Task: estimate the r2SCAN+rVV10 result for C27H41NO8S (space group P1).
Answer: DOS effective mass md* of the conduction band 7.6 m₀, effective density of states in the conduction band at 300 K 5.2e+20 cm⁻³, spacing of the two lowest CBs 0.35 eV, hole density-of-states effective mass 16 m₀, effective valence band density of states (300 K) 1.6e+21 cm⁻³ and VB1–VB2 splitting 0.18 eV

Q: What does DFT-r2SCAN give for CuZrS3 (space group P21/m)?
A: The DOS effective mass md* of the conduction band is 4.0 m₀, the effective density of states in the conduction band at 300 K is 2e+20 cm⁻³, the energy distance to the next-lowest conduction band with the same spin orientation is 0.02 eV, the effective mass of a hole (m*h) is 0.80 m₀, the hole density-of-states effective mass is 2.3 m₀ and the effective valence band density of states (300 K) is 8.9e+19 cm⁻³.

Task: estimate the r2SCAN+rVV10 result for chalcopyrite silver indium telluride.
Answer: DOS effective mass md* of the conduction band 0.069 m₀, effective density of states in the conduction band at 300 K 4.5e+17 cm⁻³, spacing of the two lowest CBs 1.48 eV, effective mass of a hole (m*h) 0.46 m₀, hole density-of-states effective mass 0.56 m₀ and effective valence band density of states (300 K) 1.1e+19 cm⁻³

Q: What does r2SCAN+rVV10 give for C18H22N4O8 (space group P-1)?
A: The DOS effective mass md* of the conduction band is 6.0 m₀, the effective density of states in the conduction band at 300 K is 3.7e+20 cm⁻³, the spacing of the two lowest CBs is 0.84 eV, the effective mass of a hole (m*h) is 7.4 m₀, the hole density-of-states effective mass is 9.6 m₀ and the effective valence band density of states (300 K) is 7.5e+20 cm⁻³.

Q: What does r2SCAN+U give for gallium titanium fluoride (Ga2TiF8) (space group C2/m)?
A: The DOS effective mass md* of the conduction band is 20 m₀, the effective density of states in the conduction band at 300 K is 2.3e+21 cm⁻³, the spacing of the two lowest CBs is 0.00 eV, the effective mass of a hole (m*h) is 1.5 m₀, the hole density-of-states effective mass is 2.6 m₀ and the effective valence band density of states (300 K) is 1.1e+20 cm⁻³.

Task: estimate the r2SCAN+U result for GdCo2CmO6 (space group Pmc2_1).
Answer: DOS effective mass md* of the conduction band 1.1 m₀, effective density of states in the conduction band at 300 K 2.9e+19 cm⁻³, energy distance to the next-lowest conduction band with the same spin orientation 0.02 eV, effective mass of a hole (m*h) 8.1 m₀, hole density-of-states effective mass 8.4 m₀ and effective valence band density of states (300 K) 6.1e+20 cm⁻³

Task: estimate the DFT-r2SCAN result for Y5O4(SeO3)2Cl3 (space group C2/m).
Answer: DOS effective mass md* of the conduction band 3.5 m₀, effective density of states in the conduction band at 300 K 1.6e+20 cm⁻³, spacing of the two lowest CBs 0.24 eV, effective mass of a hole (m*h) 2.0 m₀, hole density-of-states effective mass 7.6 m₀ and effective valence band density of states (300 K) 5.2e+20 cm⁻³

Q: What does r2SCAN+U give for silver zinc nickel fluoride (AgZnNiF6) (space group C2/c)?
A: The DOS effective mass md* of the conduction band is 3.0 m₀, the effective density of states in the conduction band at 300 K is 1.3e+20 cm⁻³, the energy distance to the next-lowest conduction band with the same spin orientation is 0.15 eV, the absolute energy difference between the majority- and minority-spin conduction band edges is 3.44 eV, the effective mass of a hole (m*h) is 5.1 m₀ and the hole density-of-states effective mass is 4.8 m₀.

Task: estimate the r2SCAN+U+rVV10 result for Ti3SeBr7 (space group P3).
Answer: DOS effective mass md* of the conduction band 12 m₀, effective density of states in the conduction band at 300 K 1e+21 cm⁻³, energy distance to the next-lowest conduction band with the same spin orientation 0.00 eV, absolute energy difference between the majority- and minority-spin conduction band edges 0.42 eV, effective mass of a hole (m*h) 6.6 m₀ and hole density-of-states effective mass 6.5 m₀

Q: What does DFT-HSE06 give for copper aluminate spinel?
A: The DOS effective mass md* of the conduction band is 2.1 m₀, the effective density of states in the conduction band at 300 K is 7.6e+19 cm⁻³, the effective mass of a hole (m*h) is 1.5 m₀, the hole density-of-states effective mass is 4.6 m₀ and the effective valence band density of states (300 K) is 2.5e+20 cm⁻³.

Q: What does r2SCAN+rVV10 give for rubidium mercury rhodium chloride (RbHgRhCl6) (space group P312)?
A: The DOS effective mass md* of the conduction band is 12 m₀, the effective density of states in the conduction band at 300 K is 1e+21 cm⁻³, the spacing of the two lowest CBs is 0.02 eV, the effective mass of a hole (m*h) is 7.9 m₀, the hole density-of-states effective mass is 14 m₀ and the effective valence band density of states (300 K) is 1.3e+21 cm⁻³.

Task: estimate the r2SCAN+rVV10 result for KTbSnCl6 (space group P-31c).
Answer: DOS effective mass md* of the conduction band 3.1 m₀, effective density of states in the conduction band at 300 K 1.4e+20 cm⁻³, spacing of the two lowest CBs 0.00 eV, effective mass of a hole (m*h) 21 m₀, hole density-of-states effective mass 22 m₀ and effective valence band density of states (300 K) 2.6e+21 cm⁻³

Q: What does DFT-r2SCAN give for potassium plutonium oxide (K2PuO3) (space group C2/m)?
A: The DOS effective mass md* of the conduction band is 10 m₀, the effective density of states in the conduction band at 300 K is 8.3e+20 cm⁻³, the energy distance to the next-lowest conduction band with the same spin orientation is 0.14 eV, the absolute energy difference between the majority- and minority-spin conduction band edges is 1.16 eV, the effective mass of a hole (m*h) is 4.2 m₀ and the hole density-of-states effective mass is 4.1 m₀.

Q: What does DFT-r2SCAN give for K2Pd3S4 (space group Fddd)?
A: The DOS effective mass md* of the conduction band is 3.6 m₀, the effective density of states in the conduction band at 300 K is 1.7e+20 cm⁻³, the spacing of the two lowest CBs is 0.13 eV, the effective mass of a hole (m*h) is 6.9 m₀, the hole density-of-states effective mass is 6.6 m₀ and the effective valence band density of states (300 K) is 4.3e+20 cm⁻³.

Q: What does r2SCAN+U give for titanium oxide (Ti7O13) (space group P-1)?
A: The DOS effective mass md* of the conduction band is 2.2 m₀, the effective density of states in the conduction band at 300 K is 7.9e+19 cm⁻³, the energy distance to the next-lowest conduction band with the same spin orientation is 0.03 eV, the absolute energy difference between the majority- and minority-spin conduction band edges is 0.06 eV, the effective mass of a hole (m*h) is 3.8 m₀ and the hole density-of-states effective mass is 4.9 m₀.

Task: estimate the r2SCAN+rVV10 result for Ba6N3Br2Cl (space group P-3m1).
Answer: DOS effective mass md* of the conduction band 1.4 m₀, effective density of states in the conduction band at 300 K 4e+19 cm⁻³, spacing of the two lowest CBs 0.05 eV, effective mass of a hole (m*h) 2.2 m₀, hole density-of-states effective mass 5.0 m₀ and effective valence band density of states (300 K) 2.8e+20 cm⁻³